Ga2MgGeN4 in #121 by hybrid DFT (HSE06) -> least vertical distance from the electrons' band to the next, near its edge, in HSE06, up to 5 eV 0.96 eV
BaFeS2O8 in #2 by r2SCAN+U -> shear modulus 29 GPa, Young's modulus 71 GPa
WC-type HfS in #187 by G0W0@r2SCAN -> narrowing of the bands at the Fermi level by G0W0 from r2SCAN -6 %, occupied bandwidth by G0W0 from r2SCAN 3.30 eV, quasiparticle weight Z at the Fermi level by G0W0 from r2SCAN 0.729
Zn2IrSc3 in #65 by DFT (r2SCAN) -> magnetic moment 0.00 μB/atom
L21 MnFe2Si by DFT (r2SCAN) -> density 7.50 g/cm³, energy above competing phases 85 meV/atom, cohesive energy 4.49 eV/atom, states at Fermi level 0.58 per eV per atom
Sc3Sb2Se in #71, wavelength: 555, thickness: 200 by PBEsol, from the optical spectrum -> plasma energy of the free electrons 3.73 eV
In8Te in #139 by DFT (r2SCAN) -> magnetic moment 0.00 μB/atom
BiYO3 in #161 by DFT (r2SCAN) -> density 7.23 g/cm³, energy above competing phases 65 meV/atom, cohesive energy 5.52 eV/atom